formula, system, method, remark, minimum Mo–O interatomic distance in charge state -2 [Å], Mo dopant offset from the lattice site at q = -2 [Å], minimum Mo–O interatomic distance in charge state -4 [Å], Mo dopant offset from the lattice site at q = -4 [Å]
antiferroelectric PbZrO₃, "molybdenum-for-lead substitution, on the 4h site with 8 O neighbours at a mean 2.73 Å", HSE, this charge state isn't settled, 2.14, 1.36, 2.16, 1.45